DFT results

layered hexagonal AlN co-doped with 8.33 cat% Ca and 8.33 cat% Zr, held flat, wz (0001) in-plane lattice, ε_∥ = -1%, 1 SQS, Al₄₀Ca₄Zr₄N₄₈ by r2SCAN (remark: not checked against measurements) => a-axis lattice constant 3.179 Å, c-axis lattice parameter 4.660 Å
reaction Ir(MeCp)(chd)* → Ir(chd)* + (MeCp)* on Ir(211) precovered with 1.6 (MeCp) per nm², 1.82 nm² cell, chd: 1,3-cyclohexadiene by rev-vdW-DF2 (remark: this method missed its lab check on clean surfaces' barriers) => TS energy vs. gas-phase reactant -2.63 eV, TS energy shift, covered minus clean surface, gas-referenced 1.42 eV
reaction Hf(HN(CH3)2)(N(CH3)2)2N* → Hf(N(CH3)2)2N* + HN(CH3)2* on Hf/N-terminated HfN(100) by RPBE//rev-vdW-DF2 (remark: no saddle, and the path may rise further) => peak energy of the proposed reaction pathway with respect to the adsorbed reactant 0.41 eV
indium gallium oxide (amorphous, 1 In per 5 Ga), O atom (bonded to 1 In and 2 Ga at 1.81 to 2.08 Å), pristine, quenched model 8 by r²SCAN with semicore states (remark: such values missed their lab check; a learned potential made the glass) => electric quadrupole coupling constant C_Q of the O-17 nucleus 6.10 MHz
gallium zinc oxide (amorphous, 2 Ga per 1 Zn), O atom (bonded to 1 Ga and 2 Zn; 3.39 Å from the defect) at interstitial H (charge -1; as a hydroxyl; nearest metals Zn at 2.2 Å, Zn at 2.5 Å, Ga at 2.5 Å, Ga at 2.7 Å and Ga at 2.7 Å) by HSE06 on r²SCAN geometries (remark: such values missed their lab check; a learned potential made the glass; the structure isn't a minimum in HSE06; metals trap two of the electrons; includes a lasting rearrangement of the glass) => electric quadrupole coupling constant C_Q of the O-17 nucleus 5.92 MHz
zinc blende Al0.75Sc0.25N with Mg on 8.33% of the cation sites and Hf on 8.33% of the cation sites, stress-free, one quasi-random Al28Sc12Hf4Mg4N48 cell by HSE06 on r²SCAN+rVV10 geometries (remark: this method missed its lab check) => theoretical band gap (counting any defect levels) 3.28 eV
one cobalt adatom on a 1×1 commensurate platinum overlayer two atomic layers thick on Ru(0001) by r²SCAN+rVV10 (remark: the added element's arrangement is assumed) => ΔE(hcp − fcc) 0.013 eV
B on Si's site near the interface of pseudomorphic Si0.75Ge0.25 on Si(001), Δz = 2.0 Å into Si from interface 1, site with coordination 4 (all Si) by r2SCAN (remark: one site in one model; shallow levels aren't counted) => lowest-energy charge state over the entire Si₀.₇₅Ge₀.₂₅ bandgap -1 e
the reaction Mo((CH3)3CN)2(N(CH3)2)2* → Mo((CH3)3CN)(N(CH3)2)2* + (CH3)3CN* on Mo(321) precovered with 1.8 (CH3)3CN per nm², 1.67 nm² cell by rev-vdW-DF2 (remark: this method missed its lab check on clean surfaces' barriers) => TS energy vs. gas-phase reactant -3.02 eV
bare GaN(10-10) surface, ordered monolayer of the phosphonic acid C6H7O3P (R-PO(OH)2 → RPO3H* + H*, R = phenyl, H* on a surface anion), 2-molecule cell, 2.43 molecules/nm² by rev-vdW-DF2 (remark: this kind of calculation missed its lab check; such changes were mostly too negative; protons moved, so the layer isn't quite the equation's product) => surface-dipole contribution to the work function change on coating (vacuum-level step, no band bending) 0.46 eV
a bilayer of HfSSe (Se-Hf-S from the bottom) on HfS2 in AbC BaC stacking, sites lettered from the bottom, anions in capitals, strained to a common lattice by rev-vdW-DF2 (remark: not checked against measurements) => valence band maximum with respect to the top-surface vacuum level -5.850 eV, vacuum-aligned CBM (top-side vacuum reference) -5.376 eV
atomic H adsorbed on Ni/Si-terminated NiSi(111) precovered with 1.9 (EtCp) per nm², simulation cell of 1.54 nm² in the surface plane by RPBE//rev-vdW-DF2 (remark: the same calculation in rev-vdW-DF2 missed its lab check on clean surfaces) => reaction energy of formation from gaseous H₂ -0.56 eV